DFT results

| Crystal | Space group | System | Theory | Remark | Result | expt. |
|---|---|---|---|---|---|---|
| ZnPdSr₂Si₆ | Cm | under 5 GPa pressure | MS2 | - | density of states within about 0.2 eV of the Fermi level 0.211 states/eV per atom | - |
| Cu₅Pt | P4/mmm | - | PBEsol | - | density of states within about 0.2 eV of the Fermi level 0.345 states/eV per atom | - |
| BiCd₂ | P6/mmm | lattice parameters set to In₂Bi values | LAK | doubtful | density of states within about 0.2 eV of the Fermi level 0.574 states/eV per atom | - |
| Ti₂NiS₄ | C2/m | - | revPBE | - | density of states within about 0.2 eV of the Fermi level 0.376 states/eV per atom | - |
| Pt3Fe | Pm-3m | on the lattice of Co3Fe | r2SCAN | - | density of states within about 0.2 eV of the Fermi level 0.851 states/eV per atom; mean Fermi velocity 4.429 10⁵ m/s; spin polarisation near the Fermi level -36.04 %; largest spin moment on one atom 2.984 μB | unstrained Pt3Fe (Cu3Au type, Pm-3m): ordered moment 3.3 μB (for Fe, 0 K, saturation moment) |
| SnSi₂Ge₃ | P3m1 | ε_[0001] = +2%, uniaxial | PBEsol | - | density of states within about 0.2 eV of the Fermi level 0.080 states/eV per atom; energy relative to the unstrained cell 3.772 meV/atom; uniaxial stress, positive in tension 2.459 GPa | - |
| AlZr₂C | P6₃/mmc | lattice parameters set to Ti₂AlC values | LDA | - | density of states within about 0.2 eV of the Fermi level 0.684 states/eV per atom | - |
| Ti₃WSi₄ | Pmm2 | +1% isotropic strain within the (010) plane | PW91 | - | density of states within about 0.2 eV of the Fermi level 0.514 states/eV per atom | - |
| AgPb3 | I4/mmm | -1.5% biaxial strain in the (100) plane | PBEsol | - | density of states within about 0.2 eV of the Fermi level 0.417 states/eV per atom; mean Fermi velocity 9.713 10⁵ m/s; energy relative to the unstrained cell 0.871 meV/atom; mean in-plane stress, positive in tension -0.320 GPa | - |
| TaFeCaPbO₆ | F-43m | - | LAK | - | density of states within about 0.2 eV of the Fermi level 0.604 states/eV per atom; spin polarisation near the Fermi level -42.51 %; largest spin moment on one atom 2.007 μB | - |
| ReSSe | P6₃mc | under 3 GPa pressure | PBE+D3(BJ) | - | density of states within about 0.2 eV of the Fermi level 0.693 states/eV per atom | - |
| Al₄CuNi₃ | R-3m | - | PBE | - | density of states within about 0.2 eV of the Fermi level 0.339 states/eV per atom | - |
| Ni₃CoGe₂Si₂ | Pm | lattice parameters set to CoPt₃Ge₂Si₂ values | PBEsol | - | density of states within about 0.2 eV of the Fermi level 0.406 states/eV per atom | - |
| FeB-type titanium monosilicide | Pnma | under 10 GPa pressure | PBEsol | - | density of states within about 0.2 eV of the Fermi level 0.286 states/eV per atom | - |
| rutile-type iridium(IV) oxide | - | - | rev-vdW-DF2 | - | density of states within about 0.2 eV of the Fermi level 0.490 states/eV per atom | - |
| PbZnAg₄La₂ | R-3m | - | PBE | - | density of states within about 0.2 eV of the Fermi level 0.435 states/eV per atom | - |
| B₂NSb | P-6m2 | lattice parameters set to B₂NAs values | LDA | - | density of states within about 0.2 eV of the Fermi level 0.067 states/eV per atom | - |
| alpha-elemental chromium | - | - | LDA | doubtful | density of states within about 0.2 eV of the Fermi level 0.678 states/eV per atom; mean Fermi velocity 5.658 10⁵ m/s; shear modulus (Hill average) 137.0 GPa; Young's modulus (Hill average) 358.8 GPa; elastic constant C11 585.4 GPa; elastic constant C12 178.0 GPa | shear modulus 115.3 GPa (bcc), Young's modulus 290 GPa (bcc, 293 K), C11 339.8 GPa (bcc, 298 K), C12 66 GPa (single crystal) |
| La2CoSnO6 | P4/mmm | at 3 GPa | PBEsol | doubtful: the k-mesh, or the interpolation on it, may be too coarse | density of states within about 0.2 eV of the Fermi level 0.166 states/eV per atom; spin polarisation near the Fermi level -16.80 % | - |
| Fe₂SbTe | P-6m2 | - | PBEsol | - | density of states within about 0.2 eV of the Fermi level 0.785 states/eV per atom; mean Fermi velocity 3.445 10⁵ m/s; spin polarisation near the Fermi level -19.06 %; largest spin moment on one atom 1.238 μB | - |
| MnAl (manganese aluminum) | Pm-3m | - | PBE | - | density of states within about 0.2 eV of the Fermi level 1.000 states/eV per atom; mean Fermi velocity 2.692 10⁵ m/s; spin polarisation near the Fermi level -83.24 %; largest spin moment on one atom 1.844 μB | MnAl (τ, P4/mmm): ordered moment 1.94 μB (for Mn) |
| Al₆TaTi | P4/mmm | -0.5% isotropic strain within the (001) plane | r2SCAN | - | density of states within about 0.2 eV of the Fermi level 0.252 states/eV per atom | - |
| NiCoFe₂ | P4/mmm | - | PBEsol | - | density of states within about 0.2 eV of the Fermi level 1.234 states/eV per atom; spin polarisation near the Fermi level -73.39 %; largest spin moment on one atom 2.803 μB | - |
| Al₅Ti₃ | Pmmm | - | PBE | - | density of states within about 0.2 eV of the Fermi level 0.592 states/eV per atom | - |